r2SCAN meta-GGA predicts that a native Si interstitial in quartz (silicon dioxide) (space group #154) (in its lowest form at each charge) (remark: not checked against measurements) has a relaxation volume (charge +2, Fermi level at the valence band top) of 22.3 Å³, a relaxation volume (charge +2, Fermi level at the conduction band bottom) of 52.1 Å³, a slope of the formation energy with tensile biaxial strain in the (001) plane (charge +2, Fermi level at the valence band top) of -102 meV/%, a slope of the formation energy with tensile strain under uniaxial stress along [100] (charge +2, Fermi level at the valence band top, minimum over orientations) of -97 meV/% and a slope of the formation energy with tensile strain under uniaxial stress along [100] (charge +2, Fermi level at the valence band top, maximum over orientations) of 8 meV/%. HSE06 on r²SCAN geometries predicts that an O atom (bonded to 3 In; to 4 In without the defect; 3.52 Å from the defect) at an O vacancy (charge +2; the missing O was bonded to 3 In and 1 Zn; nearest metals In at 2.4 Å, In at 2.6 Å, Zn at 2.8 Å, In at 3.2 Å and Zn at 3.3 Å) in amorphous InGaZnO4 of low density (5.24 g/cm³) (remark: such values missed their lab check; a learned potential made the glass; includes a lasting rearrangement of the glass; the sign means little, as η is near 1) has a quadrupole coupling C_Q of ¹⁷O of -4.17 MHz.